| formula | space group | method | result |
|---|---|---|---|
| CuMoRh2 | Pmmn, No. 59 | DFT (r2SCAN) | imaginary part of the interband dielectric function at 3 eV 33; imaginary part of the interband dielectric function at 5 eV 8.4 |
| IrRuSnZn | F-43m, No. 216 | DFT (r2SCAN) | imaginary part of the interband dielectric function at 0.5 eV 21; imaginary part of the interband dielectric function at 0.75 eV 10; imaginary part of the interband dielectric function at 1 eV 6.7; imaginary part of the interband dielectric function at 1.25 eV 6.2; imaginary part of the interband dielectric function at 1.5 eV 8.8; imaginary part of the interband dielectric function at 2 eV 15 |
| Hf5Ru6Sb | Immm, No. 71 | DFT (r2SCAN) | imaginary part of the interband dielectric function at 3 eV 19; imaginary part of the interband dielectric function at 5 eV 15 |
| TiNbSe4 | C2/m | r²SCAN+rVV10 | imaginary part of the interband dielectric function at 3 eV 6.5; imaginary part of the interband dielectric function at 5 eV 11 |